With r²SCAN ΔSCF on r²SCAN+rVV10 geometries, we obtain for a C atom (in C7H6O; bonded to H and 2 C; one of 5 alike) of reacted benzaldehyde (inserted into a surface Si-O bond) on dried non-crystalline SiO2 with strained, surface-exposed Si and free OH at an areal density of 1.4 nm⁻² (coverage 0.69 per nm²) (remark: not checked against measurements; one small patch, and a learned potential made the glass; the surface is metastable, as it has a lower form; other products may be lower) a core-level C 1s binding-energy shift (relative to C bonded to H and 2 C in gaseous benzaldehyde, a mean over 5 such atoms) of -0.98 eV, an initial-state part of the C 1s shift (relative to C bonded to H and 2 C in gaseous benzaldehyde, a mean over 5 such atoms) of -0.39 eV and a final-state (screening) part of the C 1s shift (relative to C bonded to H and 2 C in gaseous benzaldehyde, a mean over 5 such atoms) of -0.59 eV.
With r²SCAN ΔSCF on r²SCAN+rVV10 geometries, we obtain for a C atom (bonded to 3 H and Si; one of 3 alike) of intact adsorbed SiMe3(NMe2) on bare β-Si3N4(0001) (coverage 0.67 per nm²) (remark: not checked against measurements; the surface is metastable, as it has a lower form; at best metastable, as a reacted form is lower) a binding-energy offset of the C 1s XPS peak from that of C bonded to 3 H and one Si in gas-phase N-(trimethylsilyl)dimethylamine of 0.46 eV.
Calculations on a C atom (bonded to 3 H and C; one of 2 alike) of intact adsorbed AlMe2(OiPr) on (111)-oriented TiN with one NH on every N site of the next growth layer (coverage 1.08 per nm²) with r²SCAN ΔSCF on r²SCAN+rVV10 geometries (remark: not checked against measurements; an idealized termination; the hole is probably overscreened in this small cell) yield a core-level C 1s binding-energy shift (relative to C bonded to 3 H and C in gaseous AlMe2(OiPr), after adding the adsorbate-free surface's work function) of -2.23 eV and a final-state (screening) part of the C 1s shift (relative to C bonded to 3 H and C in gaseous AlMe2(OiPr), after adding the adsorbate-free surface's work function) of -1.17 eV.
Calculations on a C atom (bonded to 2 H, N and C; one of 2 alike) of intact adsorbed HNEt2 on Al2O3(0001) (α phase, clean surface) (coverage 0.73 per nm²) with PBEsol ΔSCF on r²SCAN+rVV10 geometries (remark: not checked against measurements) yield a core-level C 1s binding-energy shift (relative to C bonded to 2 H, N and C in gaseous HNEt2) of 0.25 eV.
With PBEsol ΔSCF on r²SCAN+rVV10 geometries, we obtain for a C atom (bonded to 2 C and F; one of 2 alike) of intact adsorbed hexafluorobutadiene on bare monoclinic HfO2(-111) (coverage 0.76 per nm²) (remark: not checked against measurements; at best metastable, as a reacted form is lower) a C 1s ΔBE relative to C bonded to 2 C and F in the isolated gas-phase C4F6 molecule of -1.84 eV.
With r²SCAN ΔSCF on r²SCAN+rVV10 geometries, we obtain for a C atom (bonded to H and 2 C, and to Ru of the surface; one of 3 alike) of intact adsorbed ZrCp(NMe2)3 on clean (0001) surface of ruthenium (coverage 0.99 per nm²) (remark: not checked against measurements; partly dissociated, with a bond stretched by over 18%) a core-level C 1s binding-energy shift (relative to C bonded to H, 2 C and Zr in gaseous ZrCp(NMe2)3, after adding the adsorbate-free surface's work function) of -0.61 eV, an initial-state part of the C 1s shift (relative to C bonded to H, 2 C and Zr in gaseous ZrCp(NMe2)3, after adding the adsorbate-free surface's work function) of 1.97 eV and a final-state (screening) part of the C 1s shift (relative to C bonded to H, 2 C and Zr in gaseous ZrCp(NMe2)3, after adding the adsorbate-free surface's work function) of -2.58 eV.
Calculations on a C atom (bonded to 3 H and Si; one of 3 alike) of intact adsorbed SiHMe3 on hydroxylated monoclinic ZrO2(-111), with 4.5 bridging OH per nm² (coverage 0.75 per nm²) with PBEsol ΔSCF on r²SCAN+rVV10 geometries (remark: not checked against measurements) yield a core-level C 1s binding-energy shift (relative to C bonded to 3 H and Si in gaseous SiHMe3) of -0.62 eV.
Calculations on a C atom (bonded to 1 H at 1.11 Å and 3 Si at 1.94 to 1.99 Å; bonded to the added H; 6.9 Å into the 4H-SiC from the other interface) at interstitial H (charge +1; 7.3 Å into the 4H-SiC from the interface) in a stack of SiO2/4H-SiC(11-20) structure after nitridation with HSE06 ΔSCF (remark: atoms' shifts narrowly missed their lab check; one small model of the interface) yield a C 1s XPS peak shift toward higher binding energy relative to the mean line inside defect-free 4H-SiC of 1.58 eV.
Calculations on a C atom (bonded to H and 2 C, and to Mo of the surface) of intact adsorbed HfCp(NMe2)3 on clean (110) surface of molybdenum (coverage 0.89 per nm²) with PBEsol ΔSCF on r²SCAN+rVV10 geometries (remark: not checked against measurements; partly dissociated, with a bond stretched by over 18%) yield a core-level C 1s binding-energy shift (relative to C bonded to H, 2 C and Hf in gaseous HfCp(NMe2)3, after adding the adsorbate-free surface's work function) of -0.93 eV.
Calculations on a C atom (in CH2O; bonded to 2 H and O, and to Si of the surface) of reacted HCHO (inserted into a surface Si-Si bond) on chlorine-passivated Si(100)-2×1 surface with a single Cl on every dimer atom (coverage 0.85 per nm²) with r²SCAN ΔSCF on r²SCAN+rVV10 geometries (remark: not checked against measurements; other products may be lower) yield a C 1s BE shift from the gas-phase HCHO value for C with bonds to 2 H and O of -3.71 eV, a ΔEi of the C 1s level w.r.t. C bonded to 2 H and O in gaseous HCHO of -0.36 eV and a screening contribution to the C 1s CLS relative to gas-phase HCHO (C bonded to 2 H and O) of -3.35 eV.
Calculations on a C atom (in C4H12N2Si; bonded to 3 H and N; one of 4 alike) of reacted SiH2(NMe2)2 (split into C4H12N2Si (on Ir) and 2 × H (on Ir)) on bare Ir(111) (coverage 0.98 per nm²) with RPBE ΔSCF on r²SCAN+rVV10 geometries (remark: not checked against measurements; other products may be lower; the hole is probably overscreened in this small cell; a charge-transfer final state, so the main line may lie higher) yield a core-level C 1s binding-energy shift (relative to C bonded to 3 H and N in gaseous SiH2(NMe2)2, after adding the adsorbate-free surface's work function) of -0.09 eV.